First-principles data

| Crystal | Symmetry | System | Theory | Remark | Result |
|---|---|---|---|---|---|
| Hg2CdZnS4 | Cm | (001) surface | r2SCAN | may be polar | surface energy per unit area 0.52 J m-2 |
| SrCu2TiS4 (strontium copper titanium sulfide) | P222_1 | - | HSE06 | - | calculated direct gap Eg^dir 2.44 eV; calculated band gap with SOC 2.14 eV |
| Mg3BeGa5 intermetallic | P321 | (02-21)-oriented surface | r2SCAN | - | surface energy per unit area 0.95 J m-2 |
| MgZnSn2As4 (magnesium zinc tin arsenide) | I-4 | (101)-oriented surface | r2SCAN+rVV10 | - | surface energy per unit area 0.77 J m-2 |
| Sn4Te3Se | Pm-3m | - | r2SCAN+rVV10, for its lowest face | - | γs 0.31 J m-2 |
| LaMn7Pt24 intermetallic | Pm-3m | - | r2SCAN | - | ρ_calc 17.48 g/cm3; energy above the lowest-energy combination of other phases 65 meV/atom; cohesive energy per atom 5.61 eV atom⁻¹; DOS(EF) 0.80 per eV per atom |
| Zr3ReN6 (zirconium rhenium nitride) | Cmc2_1 | (110)-oriented surface | r2SCAN | - | IP 3.65 eV |
| Mg15V2O18 (magnesium vanadium oxide) | P-31m | - | HSE06 | - | net magnetic moment μ 0.00 μB per atom |
| Ba2PtAuC8 (barium platinum gold carbide) | P-6m2 | - | r2SCAN | - | formation energy per atom -0.31 eV atom⁻¹ |
| Sc4NbC4I | R-3m | - | r2SCAN | - | formation energy per atom -0.73 eV atom⁻¹ |
| AlBeHgCuTe4 | I-4 | - | r2SCAN+rVV10 | - | average volume per atom 27.5 Å^3/atom |
| K2Pt2Zn3C6 (potassium platinum zinc carbide) | P-3m1 | - | r2SCAN+rVV10 | - | G-modulus 39 GPa; Young's modulus 101 GPa |
| BaAgAl3 intermetallic | I4mm | - | r2SCAN | - | K0 57 GPa |
| Li2Mo3Te4 (lithium molybdenum telluride) | P-1 | (110)-oriented surface | r2SCAN+rVV10 | - | surface energy per unit area 0.50 J m-2 |
| Nb5Hg2Te2 (niobium mercury telluride) | I4/mmm | - | r2SCAN+rVV10 | - | net magnetic moment μ 0.00 μB per atom |
| V5La4Pb6Sr2S22 | P-1 | - | r2SCAN+rVV10 | - | site magnetic moment (max.) 1.54 μ_B; μ0M 0.00 T; energy by which FM order is favored over the best competing order -3 meV per magnetic atom |
| cristobalite-like germanium diselenide | I-42d | - | r2SCAN+rVV10 | - | K0 23 GPa |
| InGa2Te3 (indium gallium telluride) | C2/m | Cd_In defect | the study of a defect (r2SCAN+rVV10, against HSE06's band edges) | - | formation energy of the defect with the Fermi level at mid-gap, under growth conditions that favour it 0.43 eV |
| Ca4Al6O12(O2) | Fmm2 | - | HSE06 | - | average volume per atom 14.8 Å^3/atom |
| Zn15PdTe15 (zinc palladium telluride) | Pmm2 | (100)-oriented surface | r2SCAN | - | surface energy per unit area 0.28 J m-2 |
| Hf4Ti10N15 (hafnium titanium nitride) | P4/n | (001)-oriented surface | r2SCAN | - | surface energy per unit area 1.29 J m-2 |
| Ag2AuSn | Pmmn | - | PBEsol | - | net magnetic moment μ 0.00 μB per atom |
| HfZrNi2Ge2 | P-4m2 | - | the study of doping limits (r2SCAN, against HSE06's band edges) | - | p-type dopability limit above the valence band edge -0.44 eV; n-type doping limit below the CBM -0.97 eV |
| Fe3NiPt2 intermetallic | C2/m | - | r2SCAN | - | G-modulus 80 GPa; Young's modulus 212 GPa |